Calculated properties

r2SCAN run on Cu2CdGeTeS3 (space group Cm) finished: n-type DOS effective mass = 0.12 m0, effective density of states for electrons at T = 300 K = 1.1e+18 per cm³, E_CB2 − E_CB1 = 1.42 eV, hole effective mass = 0.74 m0, density-of-states mass m_d* for holes = 1.4 m0, VB effective density of states at 300 K = 4.3e+19 per cm³
r²SCAN+rVV10 run on Na3Pb2PaSe6 (space group C2/m) finished: n-type DOS effective mass = 25 m0, effective density of states for electrons at T = 300 K = 3.1e+21 per cm³, E_CB2 − E_CB1 = 0.12 eV, hole effective mass = 0.67 m0, density-of-states mass m_d* for holes = 1.5 m0, VB effective density of states at 300 K = 4.8e+19 per cm³
r2SCAN run on BaSr11Al4O16F4 (space group P422) finished: n-type DOS effective mass = 0.42 m0, effective density of states for electrons at T = 300 K = 6.9e+18 per cm³, E_CB2 − E_CB1 = 0.46 eV, hole effective mass = 2.2 m0, density-of-states mass m_d* for holes = 4.0 m0, VB effective density of states at 300 K = 2e+20 per cm³
r²SCAN+rVV10 run on Rb4AtBr3 (space group Cmmm) finished: n-type DOS effective mass = 0.35 m0, effective density of states for electrons at T = 300 K = 5.2e+18 per cm³, E_CB2 − E_CB1 = 1.07 eV, hole effective mass = 2.3 m0, density-of-states mass m_d* for holes = 4.8 m0, VB effective density of states at 300 K = 2.7e+20 per cm³